Computed values

- Ba$_2$Mg$_5$Ga$_3$ (Ibam): DFT-r2SCAN average QTAIM atomic volume of Ba 30.4 Å³, average QTAIM atomic volume of Mg 14.8 Å³, average QTAIM atomic volume of Ga 46.3 Å³
- TiCoBeGa (F-43m): DFT-r2SCAN average QTAIM atomic volume of Ti 9.8 Å³, average QTAIM atomic volume of Co 15.3 Å³, average QTAIM atomic volume of Be 5.0 Å³, average QTAIM atomic volume of Ga 16.8 Å³
- Cu$_2$MgSn$_3$S$_8$ (R-3m): DFT-r2SCAN average QTAIM atomic volume of Cu 14.6 Å³, average QTAIM atomic volume of Mg 5.5 Å³, average QTAIM atomic volume of Sn 14.7 Å³, average QTAIM atomic volume of S 25.7 Å³
- RbBiHgTe$_3$ (Cmcm): r2SCAN+rVV10 average QTAIM atomic volume of Rb 28.9 Å³, average QTAIM atomic volume of Bi 25.9 Å³, average QTAIM atomic volume of Hg 26.7 Å³, average QTAIM atomic volume of Te 43.5 Å³